At the r2SCAN+rVV10 and r2SCAN level, zirconium triselenide in P21/m, No. 11 shows an electron Fröhlich coupling constant of 0.548, a polaron binding energy for electrons of 15 meV, a polaron-renormalized electron effective mass of 0.49 mₑ, a Fröhlich polaron coupling constant for holes of 0.467, a polaron binding energy for holes of 12 meV and a hole-polaron mass m_pol of 0.63 mₑ. At the r2SCAN+U level, MnTiGeO6 in P42nm, No. 102 (at a temperature of 600 K) shows a κ_L ∥ a (within one 100 nm grain) of 6.1 W/m-K, a lattice thermal conductivity along the b axis within a single 100 nm grain of 6.1 W/m-K and a lattice thermal conductivity κ_L of an individual 100 nm crystallite along the c axis of 7.2 W/m-K. According to HSE06 hybrid DFT, tin(II) phenylphosphonate in Cc, No. 9 has a high-frequency dielectric constant ε_∞ of 3.06, an index of refraction of 1.75, a refractive index anisotropy (Δn) of 0.124, an optical reflectivity at photon energies below E_g of 0.074 and an electronic contribution to the polarizability of 17.8 Å³ per formula unit. At the HSE06 + SOC level, HgCd2Te3 in Cc, No. 9 shows an intrinsic σ/τ along the most conductive axis at 600 K of 0.0029 ×10¹⁸ per Ω m s, an intrinsic σ/τ along the most conductive axis at 900 K of 0.052 ×10¹⁸ per Ω m s, an undoped σ/τ along the second-best conducting axis at 600 K of 0.0029 ×10¹⁸ per Ω m s, an undoped σ/τ along the second-best conducting axis at 900 K of 0.052 ×10¹⁸ per Ω m s, an undoped electrical conductivity over relaxation time along the third principal axis at 600 K of 0.0029 ×10¹⁸ per Ω m s and an undoped electrical conductivity over relaxation time along the third principal axis at 900 K of 0.052 ×10¹⁸ per Ω m s. At the r2SCAN meta-GGA level, PbSb2O6-type strontium metaantimonate in P-31m, No. 162 (at a temperature of 300 K) shows a median heat-carrier speed in the most thermally conductive direction of 2.3 km s⁻¹ and a median lifetime of heat-carrying phonons along the direction of highest thermal conductivity of 14 ps. At the HSE06 + SOC level, holes in monoclinic dimagnesium nickel tetrahydride shows a thermoelectric power at 300 K and a carrier density of 1e+18 cm⁻³ of 660 μV/K, a thermoelectric power at 300 K and a carrier density of 1e+19 cm⁻³ of 462 μV/K, a thermoelectric power at 300 K and a carrier density of 1e+20 cm⁻³ of 268 μV/K and a thermoelectric power at 300 K and a carrier density of 1e+21 cm⁻³ of 111 μV/K. At the r2SCAN meta-GGA level, Ba3Bi(BO3)3 in R-3 shows a one-dimensional rms displacement of Ba atoms at 298 K of 0.095 Å, a one-dimensional rms displacement of Bi atoms at 298 K of 0.090 Å, a one-dimensional rms displacement of B atoms at 298 K of 0.095 Å and a one-dimensional rms displacement of O atoms at 298 K of 0.123 Å. According to r2SCAN+U, Al2V2O7 in C2/c, No. 15 has a one-dimensional rms displacement of Al atoms at 0 K of 0.045 Å, a one-dimensional rms displacement of V atoms at 0 K of 0.040 Å and a one-dimensional rms displacement of O atoms at 0 K of 0.059 Å. At the HSE06 hybrid DFT level, potassium hexachloromolybdate(IV) in C2/m, No. 12 shows a high-frequency dielectric constant ε_∞ of 3.19, an index of refraction of 1.79, a refractive index anisotropy (Δn) of 0.039, an optical reflectivity at photon energies below E_g of 0.080 and an electronic contribution to the polarizability of 23.6 Å³ per formula unit. At the HSE06 + SOC level, holes in SiOF2 in Pnna, No. 52 (remark: The holes are so heavy that they may hop rather than move in bands, which the calculation assumes) shows a thermoelectric power at 300 K and a carrier density of 1e+18 cm⁻³ of 780 μV/K, a thermoelectric power at 300 K and a carrier density of 1e+19 cm⁻³ of 582 μV/K, a thermoelectric power at 300 K and a carrier density of 1e+20 cm⁻³ of 384 μV/K and a thermoelectric power at 300 K and a carrier density of 1e+21 cm⁻³ of 193 μV/K. According to r2SCAN meta-GGA, NaOsO3 in Pnma has an E above hull of 7 meV per atom, a cohesive energy of 4.98 eV atom⁻¹, a density of 8.03 g/cm^3 and a SOC-corrected formation energy of -1.444 eV atom⁻¹. According to r2SCAN+U, MgFeF4 in Cmmm, No. 65 has a volume per atom of 11.6 Å³ per atom. According to r2SCAN + SOC, silicon(II) sulfide in Cmc21, No. 36 (remark: The undoped crystal's own electrons and holes change the coefficient by 10 μV/K or more up to 10¹⁹ per cm³ at 600 K and up to 10¹⁹ at 900 K, and the second set's often at heavier doping and lower temperature too. Those values, of which some even have their sign reversed, hang on the gap, and on giving electrons and holes the same relaxation time. r2SCAN usually makes a gap too narrow. HSE06 gives these bands a gap of 0.83 eV) has an undoped electrical conductivity over relaxation time along the c axis at 300 K of 0.0060 ×10¹⁸ per Ω m s, an undoped electrical conductivity over relaxation time along the c axis at 600 K of 0.49 ×10¹⁸ per Ω m s and an undoped electrical conductivity over relaxation time along the c axis at 900 K of 2.7 ×10¹⁸ per Ω m s. At the r2SCAN+U+rVV10 level, CdMn3Br8 in R-3m (at 300 K) shows a 100 × F_cubic/F_harmonic at classical thermal displacements of 23, a percentage contribution of four-phonon processes to the scattering of heat-carrying phonons of 8 and a tunnelling contribution as a percentage of thermal conductivity of 10. According to r2SCAN meta-GGA, TlScS2 in P63/mmc has a computed direct band gap with SOC of 1.96 eV. According to r2SCAN meta-GGA, SrHfSiO5 in C2/c, No. 15 has a static dielectric constant ε_0 of 22.6. According to r2SCAN meta-GGA, gamma-tantalum oxide nitride (at a temperature of 300 K) has a median mean free path of heat carriers of 45 nm, a median v_g (heat carriers) of 2.8 km s⁻¹ and a median relaxation time of heat-carrying phonons of 13 ps. According to r2SCAN+rVV10, CsRb2Au3Sb2 in R-3m, No. 166 has a highest phonon frequency ω_max of 194 cm^-1, a highest long-wavelength LO phonon frequency ω_LO of 194 cm^-1, a first moment of the normalized phonon density of states of 77 cm^-1, a Debye temperature from the mean phonon frequency of 147 K, a largest gap in the vibrational density of states (VDOS) of 22 cm^-1 and a zero-point energy of 14.2 meV per atom. At the r2SCAN meta-GGA level, Na5Sm4Si4O16F in I-4, No. 82 (remark: 4f levels left out) shows a computed bandgap energy of 5.48 eV. According to HSE06 + SOC, holes in matlockite-type SrBrF in P4/nmm has a thermoelectric power at 900 K and a carrier density of 1e+18 cm⁻³ of 813 μV/K, a thermoelectric power at 900 K and a carrier density of 1e+19 cm⁻³ of 615 μV/K, a thermoelectric power at 900 K and a carrier density of 1e+20 cm⁻³ of 418 μV/K and a thermoelectric power at 900 K and a carrier density of 1e+21 cm⁻³ of 232 μV/K. At the r2SCAN+rVV10 level, YIn2AlS6 in C2/c, No. 15 (at a temperature of 300 K) shows a 100 × F_cubic/F_harmonic at classical thermal displacements of 19, a percentage contribution of four-phonon processes to the scattering of heat-carrying phonons of 10 and a tunnelling contribution as a percentage of thermal conductivity of 13. At the r2SCAN + SOC level, electrons in La2SiO5 in P21/c (remark: The electrons are so heavy that they may hop rather than move in bands, which the calculation assumes) shows a thermoelectric power at 600 K and a carrier density of 1e+18 cm⁻³ of -841 μV/K, a thermoelectric power at 600 K and a carrier density of 1e+19 cm⁻³ of -643 μV/K, a thermoelectric power at 600 K and a carrier density of 1e+20 cm⁻³ of -444 μV/K and a thermoelectric power at 600 K and a carrier density of 1e+21 cm⁻³ of -246 μV/K. At the r2SCAN meta-GGA level, Sc2Te in Pnma, No. 62 (at a temperature of 300 K) shows a frequency at which the normalised accumulated lattice thermal conductivity for 100 nm crystallites reaches 50% of 54 cm^-1 and a frequency at which the normalised accumulated lattice thermal conductivity for 100 nm crystallites reaches 90% of 116 cm^-1. At the r2SCAN meta-GGA level, potassium fluoroboratoberyllate in R-3c, No. 167 shows a mean on-site force constant Φ_ii of K of 33 N/m, a mean on-site force constant Φ_ii of Be of 295 N/m, a mean on-site force constant Φ_ii of B of 691 N/m, a mean on-site force constant Φ_ii of O of 425 N/m and a mean on-site force constant Φ_ii of F of 128 N/m.